compound, case, method, remark, electron barrier (interface that the polarization points away from) [eV], electron barrier (interface that the polarization points toward) [eV], hole barrier (interface that the polarization points away from) [eV], hole barrier (interface that the polarization points toward) [eV]
ferroelectric o-phase (Pca21) Hf0.5Zr0.5O2 (001) layer between two grounded Mo (110) contacts, "10-cation-layer monodomain ordered-alloy film, abrupt interfaces, body-centered cubic molybdenum strained to match, cubic fluorite as the polarization reference", HSE06 band edges on the r2SCAN+rVV10 line-up, this method missed its lab check, 2.06, 1.87, 3.70, 3.89
ferroelectric o-phase (Pca21) ZrO2 (001) layer between two grounded Cu (111) contacts, "thickness 8 cation planes, fcc-Cu strained in plane to the ferroelectric, atomically sharp interfaces, monodomain, polarization with respect to the cubic fluorite phase", PBEsol with a finer k-mesh on r2SCAN+rVV10 geometries, the same calculation in HSE06 missed its lab check, 1.68, 1.97, 2.16, 1.87
tetragonal-phase (P4mm) BaTiO3(001) with RuO2-terminated SrRuO3(001) top and bottom contacts shorted together, "17 cation planes thick, ending in BaO, cubic perovskite SrRuO3 strained to fit the film, abrupt single-domain model, with Pb in place of all the outermost cations at its top interface, polarized away from the top interface", HSE06 band edges on the r2SCAN+rVV10 line-up, "this method missed its lab check; a band edge is near the Fermi level in r2SCAN+rVV10, so carriers may spill into the film", 1.32, 0.64, 2.00, 2.67
TiN(110)/FE-Hf0.5Zr0.5O2(001) (Pca2_1)/TiN(110) junction at zero bias (short circuit), "thickness: 8 cation planes, alloy: ordered, electrodes: TiN (B1) strained to the film, model: abrupt single-domain, P reference: cubic fluorite", PBEsol with a finer k-mesh on r2SCAN+rVV10 geometries, the same calculation in HSE06 missed its lab check, 1.64, 0.63, 2.36, 3.38
(0001)-oriented wurtzite Al0.67Sc0.33N between short-circuited titanium-terminated TiN(111) electrodes, "8 cation planes thick, ordered alloy with zigzag chains of the rarer cation, at +1% biaxial strain, rock-salt TiN strained to fit the film, abrupt single-domain model", RPBE on r2SCAN+rVV10 geometries, the same calculation in HSE06 missed its lab check, 0.53, 1.50, 2.43, 1.46
ferroelectric o-phase (Pca21) HfO2 (001) layer between two grounded W (110) contacts, "6 cation layers in the film, W (bcc, Im-3m) strained to the film's in-plane lattice, sharp-interface monodomain model, P defined with respect to cubic fluorite", LDA on r2SCAN+rVV10 geometries, the same calculation in HSE06 missed its lab check; the film is so thin that its interfaces distort its middle, 1.55, 1.78, 2.80, 2.57
wurtzite-structured AlN(0001) thin film with molybdenum-terminated MoN(0001) top and bottom electrodes shorted together, "film thickness 8 cation planes, NiAs-structured MoN strained in-plane to match the film, atomically sharp interfaces, single-domain state", PBEsol with a finer k-mesh on r2SCAN+rVV10 geometries, the same calculation in HSE06 missed its lab check, 2.01, 2.62, 2.23, 1.61
a shorted capacitor of wurtzite AlN (0001) between W-ended WN(0001) electrodes, "8 cation planes thick, NiAs-type WN strained to fit the film, abrupt single-domain model", TASK on r2SCAN+rVV10 geometries, the same calculation in HSE06 missed its lab check, 3.11, 3.88, 2.92, 2.15
a shorted capacitor of wurtzite Al0.67Sc0.33N (0001) between Re(0001) electrodes, "8 cation planes thick, ordered alloy with zigzag chains of the rarer cation, hcp Re strained to fit the film, abrupt single-domain model", PBEsol with a finer k-mesh on r2SCAN+rVV10 geometries, the same calculation in HSE06 missed its lab check, 0.97, 1.07, 1.87, 1.77
tetragonal-phase (P4mm) BaTiO3(001) with SrO-terminated SrIrO3(001) top and bottom contacts shorted together, "TiO2-terminated film of 17 cation planes, cubic perovskite SrIrO3 electrodes coherently strained to the film, sharp interfaces, monodomain", TASK on r2SCAN+rVV10 geometries, the same calculation in HSE06 missed its lab check, 1.35, 0.65, 1.26, 1.96
wurtzite-phase AlN(0001) layer between two iridium (001) contacts held at the same potential, "idealized single-domain stack with sharp interfaces, film of 8 cation planes, its in-plane lattice imposed on cubic close-packed Ir", TASK on r2SCAN+rVV10 geometries, the same calculation in HSE06 missed its lab check, 3.98, 4.56, 2.05, 1.46
a shorted capacitor of polar (Pca21) Hf0.5Zr0.5O2 (001) between RuAl(110) electrodes, "6 cation planes thick, ordered alloy, CsCl-type RuAl strained to fit the film, abrupt single-domain model, polarization counted from cubic fluorite", r2SCAN+rVV10, the same calculation in HSE06 missed its lab check; the film is so thin that its interfaces distort its middle, 1.62, 1.52, 2.98, 3.08